Relaxed structures from a DFT study of these cases:
- C on N's site with added H near the interface of Al2O3 on GaN(0001)
- C on N's site near the interface of Al2O3 on GaN(0001)

They can include metastable forms and reference structures, such as a clean host or a free molecule. Learned potentials proposed many of the starting structures, and made any amorphous part.

A periodic cell (Al52CGa75H5N74O79, charge +5, net moment 1 μB), relaxed in HSE06:
286
Lattice="11.4785 0 0 -0.4415 11.47 0 -0.3313 -0.3754 23.6772" pbc="T T T"
N 7.876 5.502 0.046
N 8.755 2.469 0.114
N 2.53 4.001 0.065
N 0.806 10.089 0.056
N 6.556 0.177 0.231
N 0.348 1.695 0.193
N 10.969 4.788 0.178
N 4.767 6.272 0.217
N 6.98 8.558 0.153
N 3.925 9.361 0.219
N 1.7 7.064 0.271
N 10.066 7.839 0.267
N 9.179 10.905 0.254
Ga 5.181 1.485 0.668
Ga 2.169 2.194 0.694
Ga 7.368 3.746 0.677
Ga 4.322 4.463 0.742
Ga 2.563 10.63 0.745
Ga 8.316 0.735 0.834
Ga 10.486 3.002 0.784
Ga 1.252 5.248 0.812
Ga 9.582 6.023 0.805
Ga 6.58 6.761 0.783
Ga 3.492 7.576 0.843
Ga 0.355 8.357 0.836
Ga 5.695 9.836 0.825
Ga 10.977 11.348 0.791
Ga 8.705 9.101 0.857
N 5.204 1.455 2.658
N 2.123 2.212 2.669
N 10.513 2.985 2.731
N 7.41 3.747 2.676
N 4.322 4.495 2.707
N 6.552 6.8 2.74
N 2.555 10.634 2.71
N 10.963 11.392 2.738
N 8.305 0.704 2.767
N 1.245 5.278 2.763
N 9.621 6.035 2.751
N 3.449 7.57 2.787
N 0.366 8.34 2.785
N 8.737 9.108 2.789
N 5.67 9.866 2.76
Ga 6.525 0.196 3.338
Ga 3.451 0.951 3.311
Ga 0.366 1.713 3.341
Ga 8.733 2.496 3.347
Ga 5.657 3.227 3.312
Ga 2.571 3.982 3.331
Ga 4.789 6.273 3.331
Ga 3.893 9.376 3.339
Ga 10.945 4.768 3.355
Ga 7.857 5.512 3.354
Ga 1.685 7.057 3.39
Ga 10.058 7.819 3.363
Ga 6.974 8.582 3.387
Ga 0.806 10.135 3.371
Ga 9.189 10.896 3.373
N 6.53 0.193 5.297
N 3.445 0.952 5.283
N 0.356 1.724 5.321
N 8.742 2.489 5.314
N 5.658 3.244 5.286
N 2.565 3.994 5.303
N 10.939 4.778 5.325
N 7.874 5.538 5.32
N 4.791 6.292 5.303
N 10.055 7.827 5.328
N 6.976 8.6 5.345
N 3.892 9.378 5.302
N 0.791 10.143 5.337
N 9.19 10.894 5.341
N 1.676 7.06 5.408
Ga 11.385 -0.05 5.944
Ga 8.289 0.702 5.91
Ga 5.211 1.464 5.899
Ga 2.131 2.213 5.917
Ga 10.498 2.998 5.926
Ga 7.417 3.762 5.921
Ga 4.335 4.511 5.899
Ga 1.224 5.223 5.899
Ga 6.556 6.809 5.931
Ga 3.502 7.592 5.86
Ga 0.311 8.374 5.897
Ga 8.743 9.106 5.946
Ga 5.657 9.889 5.928
Ga 2.571 10.645 5.907
Ga 9.624 6.052 5.961
N 8.283 0.696 7.878
N 5.202 1.469 7.859
N 2.134 2.229 7.901
N 10.504 3.027 7.907
N 7.425 3.778 7.888
N 4.324 4.532 7.869
N 9.637 6.077 7.947
N 6.557 6.827 7.901
N 3.47 7.588 7.875
N 0.337 8.353 7.926
N 8.764 9.097 7.921
N 5.642 9.89 7.901
N 2.564 10.633 7.87
N -0.089 -0.049 7.956
N 1.224 5.255 7.953
Ga 1.686 7.065 8.032
Ga 5.656 3.248 8.449
Ga 6.516 0.214 8.51
Ga 3.462 0.934 8.481
Ga 0.358 1.775 8.46
Ga 8.729 2.475 8.473
Ga 2.595 4.001 8.51
Ga 7.87 5.553 8.539
Ga 4.797 6.304 8.457
Ga 6.978 8.624 8.498
Ga 3.88 9.377 8.494
Ga 0.826 10.129 8.483
Ga 9.139 10.89 8.485
Ga 10.912 4.798 8.582
Ga 10.068 7.838 8.611
N 3.468 0.88 10.443
N 8.709 2.455 10.414
N 5.648 3.256 10.395
N 4.803 6.313 10.408
N 6.481 0.244 10.485
N 0.352 1.813 10.503
N 2.634 3.942 10.51
N 7.872 5.556 10.53
N 6.945 8.664 10.456
N 3.831 9.359 10.467
N 0.809 10.197 10.466
N 9.159 10.898 10.487
N 10.874 4.791 10.601
N 10.054 7.861 10.613
Ga -0.125 0.028 10.726
Ga 2.197 2.129 11.04
Ga 7.404 3.74 10.998
Ga 4.409 4.542 11.02
Ga 5.169 1.526 11.079
Ga 10.38 2.97 11.1
Ga 6.564 6.853 11.068
Ga 5.628 9.941 11.054
Ga 8.247 0.712 11.164
Ga 3.723 7.635 11.175
Ga 8.643 9.155 11.177
Ga 2.563 10.63 11.17
Ga 1.155 4.81 11.28
Ga 9.567 6.082 11.339
Ga -0.124 8.912 11.483
C 1.756 6.815 11.6
O 1.022 7.38 12.345
H 8.256 0.592 12.702
O 7.312 3.325 12.813
O 2.037 1.836 12.882
O 4.742 1.99 12.901
O 4.847 4.737 12.867
O 6.576 7.27 12.865
O 5.343 9.896 12.878
O 10.277 2.656 12.991
O 1.003 4.173 12.993
O 3.877 7.417 13.005
O 8.966 8.925 13.003
O -0.077 9.826 13.056
O 2.602 10.662 13.074
O 9.183 6.153 13.2
Al 0.476 2.301 13.614
Al 5.683 3.325 13.693
Al 8.116 7.556 13.754
Al 8.675 2.872 13.883
Al 4.227 5.953 13.941
Al 5.37 8.316 13.877
Al 4.188 10.719 13.972
Al 3.34 1.988 14.11
Al 1.141 10.892 14.235
O 0.145 0.657 14.301
H 2.086 6.771 14.396
Al 10.349 9.205 14.391
Al 1.153 4.6 14.633
O 8.558 1.343 14.823
O 2.439 5.965 14.815
O 5.351 0.554 14.945
O 4.072 3.502 14.921
O 6.952 8.564 14.876
Al 9.498 5.75 15.015
O 4.353 9.349 15.036
O 8.985 4.046 15.102
O 5.108 6.779 15.13
O 2.904 0.595 15.203
O 1.258 2.917 15.181
O 6.643 2.999 15.18
O 9.659 7.694 15.177
Al 10.105 0.576 15.26
O -0.214 5.332 15.292
O 9.32 10.34 15.318
O 0.569 9.617 15.379
Al 6.897 1.174 15.581
O 7.564 5.984 15.589
Al 7.836 9.655 15.98
Al 7.489 4.255 16.232
Al 6.505 7.286 16.203
O 7.003 11.056 16.485
Al 4.388 0.798 16.555
O 10.607 1.593 16.613
Al 4.34 3.883 16.691
O 2.614 8.237 16.724
Al 4.101 9.146 16.737
Al 0.833 2.188 16.819
Al 2.401 6.537 16.763
O 9.598 5.936 17.035
Al 0.882 8.918 16.997
Al -0.22 5.322 17.121
O 0.712 6.824 17.14
O 7.871 8.307 17.129
O 6.058 1.462 17.181
Al 9.513 7.702 17.206
O 3.72 2.339 17.289
O 5.923 4.501 17.31
O 3.176 5.123 17.352
O 5.308 7.997 17.392
O 0.395 3.733 17.524
O 10.643 8.998 17.532
O 3.98 10.738 17.491
O 8.57 3.814 17.692
Al 9.568 2.402 17.86
Al 7.068 0.369 18.039
O 1.537 1.377 18.201
O 8.576 1.09 18.493
O 1.543 9.778 18.496
Al 9.003 5.371 18.732
Al 3.359 2.305 19.06
O 9.647 7.255 19.095
Al 5.083 7.661 19.127
Al 1.566 -0.074 19.247
Al 5.89 4.617 19.161
O 10.812 5.067 19.163
O 10.549 2.262 19.336
Al 10.27 9.357 19.254
O 5.912 10.83 19.271
Al 0.356 3.494 19.409
O 4.651 5.978 19.372
O 3.756 8.805 19.419
O 8.677 10.172 19.401
Al 4.113 10.635 19.422
O -0.613 11.062 19.373
O 2.192 3.65 19.477
Al 2.97 5.288 19.515
O 1.744 6.624 19.497
Al 9.857 0.532 19.642
O 3.424 0.569 19.61
O 4.839 3.261 19.656
O 7.514 5.173 19.686
Al 1.973 8.435 19.717
Al -0.186 6.704 19.836
Al 7.111 9.719 19.898
O 6.514 8.12 19.951
O 0.146 8.48 20.11
O 1.624 -0.312 21.154
O 6.759 2.12 21.317
O 0.498 3.663 21.284
O 4 10.597 21.347
O 9.318 0.679 21.361
O 3.078 5.135 21.365
O 3.426 2.271 21.531
O 5.809 4.778 21.549
O 10.745 6.259 21.511
O 2.061 8.631 21.516
Al 5.267 2.949 21.588
O 8.985 3.879 21.568
Al 3.193 0.44 21.706
Al 7.598 5.13 21.686
O 8.016 6.911 21.719
O 4.841 7.628 21.734
O 10.037 9.269 21.692
O 7.248 9.774 21.657
Al 2.236 3.626 21.847
Al 0.508 9.59 21.811
Al 8.355 2.158 21.913
Al 6.646 8.076 21.901
Al 10.602 4.511 22.015
Al 4.506 5.894 22.054
Al 9.626 7.519 22.116
Al 3.684 8.989 22.053
Al 8.781 10.508 22.108
H 6.261 -0.238 22.889
H -0.014 1.298 22.852
H 1.386 6.72 22.93
N 5.276 2.867 23.648
N 3.11 0.513 23.661

A periodic cell (Al52CGa75H5N74O79, charge +5, net moment 1 μB), relaxed in HSE06:
286
Lattice="11.4785 0 0 -0.4415 11.47 0 -0.3313 -0.3754 23.6772" pbc="T T T"
N 2.539 4.003 0.036
N 8.764 2.471 0.12
N 7.885 5.507 0.053
N 0.807 10.094 0.055
N 6.559 0.183 0.229
N 0.35 1.698 0.192
N 10.972 4.79 0.182
N 4.768 6.278 0.2
N 6.983 8.565 0.156
N 3.926 9.368 0.218
N 1.702 7.071 0.267
N 10.068 7.845 0.282
N 9.179 10.911 0.262
Ga 5.181 1.489 0.657
Ga 2.172 2.203 0.676
Ga 7.374 3.75 0.672
Ga 4.322 4.472 0.724
Ga 2.562 10.637 0.736
Ga 8.317 0.74 0.836
Ga 10.492 3.006 0.786
Ga 1.262 5.25 0.795
Ga 9.588 6.027 0.808
Ga 6.579 6.765 0.772
Ga 3.497 7.58 0.832
Ga 0.359 8.364 0.835
Ga 5.696 9.843 0.819
Ga 10.98 11.352 0.789
Ga 8.706 9.107 0.861
N 5.202 1.463 2.651
N 2.123 2.221 2.66
N 10.515 2.99 2.735
N 7.408 3.753 2.673
N 4.322 4.503 2.694
N 6.55 6.806 2.734
N 2.553 10.643 2.707
N 10.964 11.4 2.742
N 8.303 0.711 2.771
N 1.248 5.285 2.752
N 9.621 6.041 2.754
N 3.449 7.577 2.78
N 0.368 8.349 2.79
N 8.736 9.117 2.796
N 5.668 9.875 2.757
Ga 6.521 0.205 3.334
Ga 3.451 0.961 3.301
Ga 0.368 1.721 3.338
Ga 8.731 2.506 3.342
Ga 5.654 3.235 3.303
Ga 2.572 3.991 3.319
Ga 10.949 4.776 3.346
Ga 7.854 5.519 3.347
Ga 4.787 6.28 3.323
Ga 3.892 9.383 3.329
Ga 1.688 7.062 3.381
Ga 10.058 7.826 3.356
Ga 6.969 8.588 3.379
Ga 0.806 10.145 3.37
Ga 9.19 10.907 3.372
N 6.523 0.204 5.295
N 3.443 0.964 5.275
N 0.355 1.734 5.331
N 8.736 2.501 5.309
N 5.652 3.255 5.28
N 2.563 4.006 5.293
N 10.94 4.789 5.315
N 7.867 5.546 5.315
N 4.786 6.301 5.297
N 10.052 7.834 5.324
N 6.967 8.608 5.338
N 3.888 9.387 5.296
N 0.786 10.156 5.35
N 1.675 7.069 5.409
N 9.19 10.908 5.35
Ga 11.382 -0.036 5.948
Ga 8.281 0.717 5.901
Ga 5.206 1.478 5.897
Ga 2.138 2.229 5.909
Ga 10.49 3.014 5.915
Ga 7.408 3.772 5.917
Ga 4.33 4.522 5.896
Ga 1.222 5.229 5.894
Ga 9.618 6.056 5.948
Ga 6.55 6.816 5.926
Ga 3.502 7.603 5.857
Ga 0.307 8.379 5.886
Ga 8.734 9.112 5.927
Ga 5.651 9.899 5.922
Ga 2.575 10.66 5.898
N 8.27 0.713 7.87
N 5.192 1.487 7.86
N 2.146 2.253 7.892
N 10.489 3.052 7.893
N 7.413 3.786 7.884
N 4.316 4.547 7.865
N 9.627 6.079 7.933
N 6.548 6.834 7.896
N 3.466 7.604 7.877
N 0.328 8.358 7.925
N 8.748 9.101 7.899
N 5.634 9.903 7.898
N 2.57 10.652 7.863
N -0.092 -0.027 8.022
N 1.218 5.263 7.952
Ga 1.684 7.071 8.021
Ga 0.369 1.843 8.434
Ga 6.503 0.23 8.505
Ga 3.457 0.951 8.491
Ga 8.722 2.49 8.473
Ga 5.643 3.267 8.457
Ga 2.597 4.022 8.529
Ga 7.861 5.559 8.533
Ga 4.789 6.312 8.464
Ga 6.965 8.629 8.488
Ga 3.876 9.39 8.5
Ga 0.849 10.123 8.455
Ga 9.097 10.887 8.461
Ga 10.906 4.815 8.587
Ga 10.044 7.839 8.578
N 8.706 2.465 10.414
N 5.63 3.281 10.402
N 4.793 6.322 10.414
N 6.936 8.673 10.443
Ga -0.125 0.069 10.469
N 6.475 0.259 10.477
N 3.456 0.898 10.456
N 0.36 1.859 10.475
N 2.624 3.969 10.527
N 7.864 5.559 10.519
N 3.817 9.381 10.476
N 0.819 10.212 10.461
N 9.156 10.893 10.473
N 10.872 4.805 10.603
N 10.011 7.85 10.578
Ga 7.391 3.748 11.002
Ga 5.626 9.954 11.042
Ga 5.167 1.546 11.082
Ga 2.192 2.154 11.07
Ga 10.377 2.978 11.12
Ga 4.395 4.562 11.074
Ga 6.559 6.857 11.061
Ga 8.246 0.72 11.153
Ga 3.725 7.651 11.184
Ga 8.622 9.155 11.184
Ga 2.565 10.657 11.206
Ga 1.148 4.836 11.314
Ga 9.553 6.068 11.339
Ga -0.138 8.887 11.345
C 1.738 6.857 11.671
O 0.98 7.509 12.319
H 8.249 0.567 12.687
O 7.284 3.356 12.814
O 6.617 7.275 12.845
O 2.046 1.82 12.912
O 4.752 1.997 12.893
O 4.746 4.753 12.934
O 5.386 9.891 12.867
H 10.755 10.648 12.898
O 10.248 2.619 12.996
O 0.953 4.133 12.986
O 3.899 7.467 12.993
O 9.001 8.923 13.006
O -0.164 9.865 13.018
O 2.609 10.688 13.141
O 9.199 6.144 13.199
Al 0.469 2.324 13.623
Al 5.649 3.353 13.729
Al 8.142 7.55 13.749
Al 8.627 2.86 13.9
Al 5.396 8.278 13.87
Al 4.065 6.003 13.989
Al 4.249 10.687 13.965
Al 3.379 1.952 14.129
O 0.137 0.612 14.272
Al 1.25 10.99 14.415
Al 10.385 9.147 14.524
Al 1.202 4.631 14.616
O 8.535 1.297 14.794
O 2.523 5.763 14.881
O 6.984 8.543 14.869
O 5.29 0.567 14.95
O 4.141 3.36 14.996
Al 9.516 5.714 15.019
O 4.417 9.348 15.042
O 8.994 4.021 15.115
O 5.119 6.781 15.099
O 1.229 2.917 15.179
O 6.696 2.978 15.161
O 9.668 7.655 15.192
O 2.849 0.638 15.304
Al 10.085 0.575 15.262
O -0.21 5.304 15.281
O 0.58 9.584 15.345
O 9.332 10.326 15.34
Al 6.871 1.16 15.57
O 7.578 5.962 15.607
Al 7.83 9.639 15.991
Al 7.491 4.239 16.244
Al 6.503 7.262 16.192
O 6.981 11.041 16.468
Al 4.366 0.822 16.613
O 10.586 1.615 16.582
Al 2.446 6.488 16.554
Al 4.306 3.88 16.739
O 2.649 8.209 16.68
Al 4.117 9.131 16.734
Al 0.826 2.197 16.809
Al 0.917 8.809 16.991
Al -0.176 5.326 17.094
O 9.628 5.911 17.052
O 0.769 6.817 17.1
O 7.878 8.293 17.132
O 6.056 1.456 17.177
Al 9.507 7.669 17.236
O 5.918 4.489 17.313
O 3.721 2.346 17.395
O 3.179 5.154 17.445
O 5.327 7.986 17.391
O 0.409 3.737 17.547
O 10.662 8.959 17.504
O 3.981 10.726 17.491
O 8.562 3.798 17.706
Al 9.567 2.391 17.859
Al 7.067 0.357 18.03
O 1.484 1.29 18.121
O 8.582 1.067 18.478
O 1.544 9.729 18.479
Al 9.026 5.338 18.739
O 9.66 7.257 19.102
Al 5.091 7.654 19.123
Al 1.562 -0.102 19.202
Al 3.44 2.318 19.181
Al 5.913 4.63 19.163
O 10.808 5.053 19.205
Al 10.276 9.334 19.231
O 10.552 2.245 19.33
O 5.913 10.823 19.266
Al 0.355 3.485 19.417
Al 2.957 5.305 19.441
O 4.674 5.976 19.402
O 3.758 8.788 19.422
O 8.681 10.152 19.387
Al 4.112 10.615 19.418
O -0.614 11.032 19.366
O 2.202 3.622 19.512
O 1.703 6.613 19.533
O 3.416 0.549 19.597
Al 9.865 0.513 19.635
O 4.916 3.256 19.696
O 7.535 5.177 19.694
Al 1.969 8.413 19.721
Al -0.181 6.694 19.864
Al 7.115 9.718 19.899
O 6.517 8.12 19.956
O 0.137 8.483 20.131
O 1.622 -0.322 21.137
O 6.776 2.092 21.342
O 0.491 3.651 21.29
O 3.088 5.139 21.333
O 4.004 10.593 21.342
O 9.331 0.672 21.358
O 3.438 2.261 21.479
O 10.742 6.262 21.536
O 2.062 8.628 21.52
Al 5.304 2.956 21.601
O 8.989 3.876 21.575
O 5.831 4.782 21.571
Al 3.187 0.426 21.688
Al 7.611 5.138 21.692
O 8.02 6.919 21.729
O 4.848 7.636 21.742
O 10.033 9.269 21.717
O 7.249 9.78 21.658
Al 2.244 3.635 21.8
Al 0.502 9.587 21.798
Al 8.373 2.151 21.917
Al 6.648 8.082 21.9
Al 10.604 4.51 22.017
Al 4.508 5.896 22.026
Al 3.686 8.988 22.049
Al 9.627 7.526 22.13
Al 8.783 10.507 22.115
H 6.269 -0.23 22.887
H -0.017 1.302 22.851
H 1.387 6.733 22.927
N 3.111 0.52 23.647
N 5.28 2.871 23.645

A periodic cell (Al52Ga75H4N75O79), relaxed in r2SCAN:
285
Lattice="11.4785 0 0 -0.4415 11.47 0 -0.3313 -0.3754 23.6772" pbc="T T T"
N 0.808 10.081 0.016
N 8.764 2.444 0.109
N 2.549 3.988 0.086
N 10.976 4.766 0.15
N 7.881 5.479 0.064
N 6.555 0.163 0.227
N 0.353 1.677 0.186
N 4.763 6.262 0.173
N 10.059 7.828 0.223
N 6.976 8.544 0.15
N 3.931 9.364 0.201
N 1.708 7.051 0.251
N 9.172 10.877 0.266
Ga 5.172 1.468 0.671
Ga 2.173 2.18 0.702
Ga 7.378 3.719 0.683
Ga 2.554 10.617 0.734
Ga 8.319 0.718 0.838
Ga 10.493 2.994 0.776
Ga 4.331 4.464 0.753
Ga 1.248 5.234 0.805
Ga 9.602 6.011 0.789
Ga 6.571 6.741 0.773
Ga 3.497 7.569 0.816
Ga 0.346 8.342 0.796
Ga 5.694 9.82 0.832
Ga 10.982 11.324 0.78
Ga 8.711 9.063 0.855
N 5.195 1.432 2.66
N 2.125 2.192 2.671
N 10.516 2.961 2.724
N 7.409 3.716 2.677
N 4.32 4.482 2.713
N 1.245 5.254 2.743
N 9.628 6.011 2.743
N 6.54 6.777 2.731
N 0.364 8.319 2.742
N 2.551 10.613 2.7
N 10.968 11.365 2.726
N 8.3 0.681 2.766
N 3.448 7.554 2.753
N 8.739 9.078 2.785
N 5.662 9.846 2.763
Ga 3.442 0.924 3.336
Ga 5.65 3.206 3.327
Ga 7.856 5.491 3.348
Ga 6.52 0.176 3.357
Ga 0.367 1.685 3.352
Ga 8.74 2.472 3.362
Ga 2.561 3.967 3.358
Ga 10.956 4.743 3.376
Ga 4.771 6.266 3.356
Ga 1.682 7.037 3.383
Ga 10.075 7.796 3.378
Ga 6.974 8.559 3.392
Ga 3.88 9.346 3.363
Ga 0.805 10.096 3.384
Ga 9.193 10.871 3.375
N 6.523 0.169 5.305
N 3.431 0.924 5.297
N 0.358 1.684 5.311
N 8.747 2.459 5.317
N 5.646 3.216 5.288
N 2.546 3.973 5.318
N 10.953 4.739 5.33
N 7.857 5.507 5.301
N 4.76 6.279 5.311
N 1.67 7.028 5.332
N 10.075 7.797 5.329
N 6.974 8.576 5.334
N 3.872 9.337 5.315
N 0.792 10.088 5.33
N 9.193 10.871 5.323
Ga 8.295 0.668 5.938
Ga 5.195 1.437 5.932
Ga 7.412 3.728 5.933
Ga 4.317 4.49 5.926
Ga 6.534 6.784 5.934
Ga 5.637 9.855 5.943
Ga 2.114 2.193 5.967
Ga 10.516 2.957 5.964
Ga 1.231 5.251 5.986
Ga 9.622 6.013 5.952
Ga 3.429 7.552 5.957
Ga 0.358 8.304 5.985
Ga 8.754 9.081 5.95
Ga 2.552 10.612 5.957
Ga -0.52 11.372 5.968
N -0.068 -0.104 7.921
N 8.29 0.657 7.888
N 5.185 1.442 7.88
N 2.107 2.193 7.934
N 10.517 2.95 7.927
N 7.412 3.731 7.882
N 4.308 4.502 7.875
N 9.616 6.009 7.9
N 6.535 6.802 7.877
N 3.409 7.551 7.912
N 0.362 8.293 7.939
N 8.765 9.085 7.895
N 5.624 9.865 7.891
N 2.543 10.61 7.903
N 1.218 5.244 7.96
Ga 6.514 0.182 8.528
Ga 3.435 0.907 8.543
Ga 8.732 2.439 8.507
Ga 5.635 3.228 8.482
Ga 7.847 5.523 8.523
Ga 4.765 6.294 8.489
Ga 6.98 8.604 8.483
Ga 3.859 9.338 8.537
Ga 9.197 10.875 8.539
Ga 0.346 1.665 8.589
Ga 2.565 3.978 8.558
Ga 10.913 4.744 8.584
Ga 1.664 7.021 8.628
Ga 10.068 7.785 8.558
Ga 0.798 10.073 8.592
N 8.72 2.436 10.441
N 5.632 3.248 10.419
N 4.774 6.315 10.416
N 6.985 8.655 10.411
N 6.481 0.223 10.485
N 3.43 0.895 10.502
N 2.596 3.963 10.538
N 7.814 5.529 10.478
N 10.057 7.767 10.489
N 3.847 9.338 10.485
N 0.815 10.036 10.538
N 9.217 10.9 10.48
N 0.342 1.654 10.585
N 10.865 4.738 10.568
N 1.669 6.964 10.632
Ga 7.405 3.725 10.999
Ga 6.518 6.862 11.037
Ga 8.772 9.117 11.031
Ga 5.632 9.889 11.036
Ga 5.16 1.508 11.094
Ga 2.134 2.169 11.1
Ga 10.443 2.924 11.105
Ga 4.38 4.554 11.058
Ga 3.458 7.556 11.123
Ga 8.279 0.655 11.154
Ga 1.183 5.152 11.175
Ga 9.54 6.047 11.217
Ga 2.544 10.588 11.193
Ga -0.504 11.284 11.227
Ga 0.325 8.256 11.293
H 8.238 0.592 12.684
O 7.336 3.403 12.836
O 6.607 7.36 12.806
O 4.802 2.045 12.912
O 1.024 4.397 12.898
O 4.79 4.786 12.918
O 3.886 7.487 12.923
O 8.985 9.094 12.87
O 5.389 9.93 12.867
O 2.002 1.954 13.008
O 10.315 2.716 13.026
O 9.02 6.166 13.041
O 0.142 8.165 13.075
O 2.645 10.831 13.092
O -0.25 10.894 13.054
Al 8.165 7.733 13.609
Al 0.502 2.624 13.739
Al 5.715 3.414 13.736
Al 5.35 8.314 13.796
Al 8.691 2.878 13.892
Al 4.067 6.059 13.935
Al 10.571 9.327 13.894
Al 4.227 10.728 13.943
Al 3.428 2.083 14.094
Al 1.612 -0.203 14.24
Al 1.133 5.003 14.496
O 8.587 1.31 14.736
Al 9.364 5.763 14.752
O 6.963 8.624 14.825
O 5.435 0.51 14.944
O 0.302 1.118 14.879
O 2.566 5.901 14.891
O 4.211 3.452 14.983
O 5.153 6.818 15.045
O 9.522 7.659 15.002
O 4.319 9.34 15.001
O 9.028 4.047 15.131
O -0.391 5.49 15.095
O 2.983 0.779 15.233
O 6.738 3 15.2
O 9.453 10.284 15.189
Al 10.097 0.548 15.314
O 1.164 3.359 15.269
O 0.703 9.923 15.325
Al 6.959 1.175 15.568
O 7.587 5.949 15.665
Al 7.93 9.692 15.877
Al 6.534 7.319 16.118
Al 7.544 4.248 16.314
Al 4.412 0.836 16.524
O 7.185 11.111 16.504
Al 0.6 2.086 16.61
Al 2.437 6.433 16.605
Al 4.371 3.904 16.719
Al 4.05 9.106 16.685
O 10.339 1.432 16.797
Al -0.34 5.139 16.85
Al 9.576 7.722 16.791
O 2.528 8.194 16.772
Al 0.974 9.206 16.894
O 7.963 8.359 17.065
O 6.095 1.433 17.17
O 9.665 6.034 17.234
O 0.86 6.27 17.201
O 3.792 2.36 17.349
O 5.322 7.999 17.346
O 5.964 4.48 17.357
O 3.961 10.728 17.431
O 3.33 5.179 17.474
O 10.794 8.781 17.481
O -0.089 3.54 17.56
O 8.58 3.869 17.783
O 1.427 1.297 17.969
Al 9.614 2.478 18.022
Al 7.134 0.389 18.051
O 1.596 9.861 18.478
O 8.507 1.193 18.703
Al 9.068 5.492 18.863
Al 3.422 2.355 19.075
Al 5.095 7.657 19.076
Al 1.493 -0.019 19.154
Al 5.929 4.635 19.176
Al 10.222 9.178 19.209
O 5.894 10.817 19.227
O 8.654 10.123 19.334
Al 4.078 10.654 19.337
O -0.645 10.941 19.308
Al 0.313 3.453 19.435
O 2.149 3.634 19.366
Al 2.962 5.295 19.4
O 3.774 8.809 19.381
O 10.586 2.154 19.517
O 10.749 4.98 19.5
O 4.694 5.994 19.465
O 9.68 7.288 19.468
Al 9.857 0.455 19.642
O 3.385 0.612 19.567
O 1.767 6.646 19.578
O 4.883 3.273 19.701
Al 1.988 8.455 19.674
O 7.529 5.201 19.755
Al -0.1 6.665 19.918
O 6.519 8.1 19.93
Al 7.092 9.71 19.867
O 0.204 8.515 20.114
O 1.581 -0.256 21.118
O 0.554 3.584 21.337
O 3.082 5.09 21.317
O 3.995 10.63 21.301
O 9.321 0.615 21.387
O 6.763 2.084 21.357
O 3.436 2.274 21.522
O 2.094 8.69 21.49
Al 5.283 2.944 21.603
O 8.992 3.858 21.598
O 5.82 4.757 21.598
O 7.233 9.759 21.638
Al 3.168 0.448 21.663
Al 7.604 5.109 21.707
O 10.901 6.285 21.654
O 4.845 7.644 21.739
O 10.031 9.268 21.687
Al 0.501 9.604 21.739
O 8.008 6.889 21.757
Al 8.383 2.122 21.896
Al 2.256 3.617 21.881
Al 6.648 8.06 21.889
Al 10.643 4.504 21.955
Al 4.495 5.892 21.987
Al 9.649 7.501 22.03
Al 3.705 9.02 22.032
Al 8.772 10.469 22.125
H 0.003 1.288 22.841
H 6.261 -0.244 22.884
H 1.365 6.689 22.908
N 3.106 0.502 23.64
N 5.278 2.851 23.661
